Calculated properties

Q: What does r2SCAN+rVV10 give for the band of the skeletal bend at Si bonded to two C, N and O (mixed with the Si-N stretch of N bonded to two C and Si; skeletal bend at N bonded to two C and Si; one mode per cell) at the reacting site after the step O-H* + SiMe3(NC4H8) → O-SiMe2(NC4H8)* + CH4 on SiO2(101) (α-cristobalite, 4.9 single silanols/nm²) (1.6 nm² supercell) (remark: not checked against measurements; the product may have lower forms; less sure, as it couples to atoms that were held)?
A: The infrared intensity (per cell, field normal to the surface) is 13 km/mol.

Task: estimate the GGA-PBEsol result for the band of the bend of OH bonded to Ga and In (mixed with the bend of OH bonded to two Zn; the 3rd highest in wavenumber of 4 such; one mode per cell) at the reacting site before the step O-H* + MoO2Cl2 → O-MoO2Cl* + HCl on amorphous InGaZnO4 surface with 6.9 OH groups per nm² (1.2 nm² supercell) (remark: not checked against measurements; one small patch, and a learned potential made the glass).
Answer: infrared intensity (per cell, field normal to the surface) 0.7 km/mol

Q: What does r2SCAN+rVV10 give for the band of the O-H stretch of hydrogen-bonded OH bonded to two Al (the lower in wavenumber of 2 such; one mode per cell) at the reacting site before the step O-H* + O-Hf(OH)3* → (O)2Hf(OH)2* + H2O (earlier: HfCl4 binds at O-H and loses Cl as HCl, then H2O replaces the grafted group's Cl with OH, releasing HCl (three times)) on OH-terminated α-Al2O3(0001) with 15.3 bridging OH nm⁻² (1.4 nm² supercell) (remark: not checked against measurements)?
A: The infrared intensity (per cell, field normal to the surface) is 120 km/mol.

Task: estimate the GGA-PBEsol result for the band of the O-H stretch of hydrogen-bonded OH bonded to two Hf (one mode per cell) at the reacting site before the step O-H* + O-HfCl3* → (O)2HfCl2* + HCl (earlier: HfCl4 binds at O-H and loses Cl as HCl) on amorphous HfO2 surface with 6.7 OH groups per nm² (1.2 nm² supercell) (remark: not checked against measurements; one small patch, and a learned potential made the glass).
Answer: infrared intensity (per cell, field normal to the surface) 300 km/mol

Q: What does rev-vdW-DF2 give for the band of the scissor of SiH2 bonded to Ge and Si (one mode per cell) at the reacting site after the step Si2H6(g) → Si2H5* + H* (at two bonded surface atoms (bare Si and bare Ge)) on H-terminated Si(110) (apart from the reaction site) (1.3 nm² supercell) (remark: not checked against measurements; the product may have lower forms)?
A: The infrared intensity (per cell, field normal to the surface) is 7.0 km/mol.

Task: estimate the rev-vdW-DF2 result for the band of the wag of NH2 bonded to Si (mixed with the bend of NH bonded to Hf and Si; motion of the slab's own bonds; the lower in wavenumber of 2 such; one mode per cell) at the reacting site after the step N-H* + HfCl4 → N-HfCl3* + HCl on β-phase Si3N4 (10-10) surface with areal densities of 4.5 NH2/nm² and 4.5 NH/nm² (1.3 nm² supercell) (remark: not checked against measurements; the product may have lower forms).
Answer: infrared intensity (per cell, field normal to the surface) 8.2 km/mol

Task: estimate the r2SCAN+rVV10 result for the band of the up-and-down vibration of H bonded to three Ru (mixed with the in-plane vibration of H bonded to three Ru; one mode per cell) at the reacting site after the step C5H5* → C5H4* + H* (earlier: Cp is adsorbed alone) on bare Ru(0001) (1.0 nm² cell) (remark: not checked against measurements; the product may have lower forms).
Answer: infrared intensity (per cell, field normal to the surface) 0.0 km/mol

Task: estimate the r2SCAN+rVV10 result for the band of the bend of CH bonded to two C and Ru (mixed with the C-C stretch of CH bonded to two C and Ru; the 2nd highest in wavenumber of 7 such; one mode per cell) at the reacting site after the step RuCp2 → C10H9Ru* + H* (RuCp2 dissociates at a C-H bond of a ring) on (2×2)-O/Ir(111), 0.25 ML in fcc hollow sites (1.0 nm² supercell) (remark: not checked against measurements; the product may have lower forms).
Answer: infrared intensity (per cell, field normal to the surface) 0.1 km/mol

Q: What does rev-vdW-DF2 give for the band of the symmetric N-C stretch of CH3 bonded to N (3 modes per cell) at the reacting site after the step O-H* + Hf(NMe2)4 → O-Hf(NMe2)3* + HNMe2 on hydroxylated MgO(111) at a bridging-OH coverage of 13.1 per nm² (0.9 nm² supercell) (remark: not checked against measurements; the product may have lower forms)?
A: The infrared intensity (per cell, field normal to the surface) is 26 km/mol.

Task: estimate the r2SCAN+rVV10 result for the band of the rock of CH3 bonded to C (4 modes per cell) at the reacting site after the step Ru(dmbd)(CO)3 → Ru(dmbd)(CO)2* + CO* (dmbd = 2,3-dimethylbutadiene) on bare (110)-oriented Mo (1.1 nm² supercell) (remark: not checked against measurements; the product may have lower forms).
Answer: infrared intensity (per cell, field normal to the surface) 12 km/mol

Q: What does r2SCAN+rVV10 give for the band of the skeletal bend at N bonded to two C and two W (mixed with the skeletal bend at W bonded to N and 10 W; the 3rd highest in wavenumber of 3 such; one mode per cell) at the reacting site after the step SiMe3(NMe2) → SiMe3* + NMe2* on bare (110)-oriented W (1.1 nm² supercell) (remark: not checked against measurements; the product may have lower forms)?
A: The infrared intensity (per cell, field normal to the surface) is 0.0 km/mol.

Task: estimate the rev-vdW-DF2 result for the band of the Si-Si stretch of SiH2 bonded to C and Si (mixed with the motion of the slab's own bonds; one mode per cell) at the reacting site after the step SiH3CH3(g) → SiH2CH3* + H* (at the two atoms of one dimer (bare Si and bare Si)) on clean 2×1-reconstructed Si0.25Ge0.75(001) surface (2.5 nm² supercell) (remark: not checked against measurements; the product may have lower forms).
Answer: infrared intensity (per cell, field normal to the surface) 0.6 km/mol